Computed values

compound, space group, theory, remark, mixing energy relative to Al3Se4 and Al3Te4 in the R-3m structure [meV/atom]
Al6Te7Se, Pm, PET-OMat-S (machine-learned potential), doubtful: it includes the strain energy of another functional's geometry, 12.28